Calculated properties

Task: estimate the r2SCAN result for an O atom (bonded to 2 In and 2 Ga; to 2 In and 1 Ga without the defect; 3.14 Å from the defect) at interstitial H (charge -1; as a hydroxyl; nearest metals Ga at 2.4 Å, In at 2.5 Å, In at 2.7 Å, In at 2.7 Å and In at 2.8 Å) in amorphous indium-gallium oxide (2:1 In:Ga) (remark: such values missed their lab check; a learned potential made the glass; metals trap two of the electrons, and in HSE06 such forms are almost never as stable as charge +1; the sign means little, as η is near 1).
Answer: nuclear quadrupole coupling constant C_Q of ¹⁷O 3.32 MHz and EFG asymmetry parameter η 0.95